{"formula": "Y2RuSi", "sg": "Amm2", "xc": "r2SCAN", "e-ph coupling constant": 0.389, "electron MFP at 300 K [nm]": 4.477}
{"formula": "Au2Cu2In", "sg": "C2/m, No. 12", "xc": "r2SCAN", "e-ph coupling constant": 0.440, "electron MFP at 300 K [nm]": 11.74}